First-principles data

HfTiV₂O₈ (Cm) was studied in DFT-PBE, where its magnetic moment equals 0.17 μB/atom.
Within DFT-PBE, Pb₃ZrHf₂O₉ (Cmm2) is found to have a formation energy of -2.49 eV/atom.